Calculations on TiMoS3Se (space group P3m1) with GFN1-xTB (tight binding) (remark: doubtful: it relaxed to a cell whose proportions differ from the given one's by over 8%) yield a D(E) averaged from about 0.4 eV below to about 0.4 eV above E_F of 0.569 states/eV per atom. Calculations on a neutral interstitial N atom in fcc iridium (supercell size: 27 atoms) with vdW-DF yield a D(E) averaged from about 0.4 eV below to about 0.4 eV above E_F of 0.912 states/eV per atom. Calculations on Ag substituting for Cu in SnCuPF (space group P4/mmm) (25% Ag) with r²SCAN yield a D(E) averaged from about 0.4 eV below to about 0.4 eV above E_F of 0.147 states/eV per atom. Calculations on a substitutional Fe impurity at the Al site in B2 IrAl (1/16 substitution) with RPBE (remark: doubtful) yield a D(E) averaged from about 0.4 eV below to about 0.4 eV above E_F of 0.282 states/eV per atom and a spin polarisation near the Fermi level of -24.98 %.